With rev-vdW-DF2, we obtain for SiBr<sub>3</sub>Cl* on Si-terminated C54-TiSi<sub>2</sub>(111) (remark: this method missed its lab check) an adsorption energy (negative if bound) of -0.47 eV and a formation energy (against HCl(g), SiH4(g), HBr(g) and H2(g)) of -3.50 eV.

Calculations on SiCl<sub>4</sub> on α-SiO<sub>2</sub>(0001) (quartz) with 9.7 F/nm² (associative (non-dissociative) adsorption at 0.70 nm⁻²) with RPA@PBEsol//r2SCAN+rVV10 (remark: not checked against measurements) yield an adsorption energy (negative if bound) of -0.19 eV.